DFT results

Within DFT (PBEsol), orthorhombic HfO₄Sn (Cmmm) (at 8 GPa) is found to have an enthalpy relative to the I41/a phase of 11.58 meV per atom.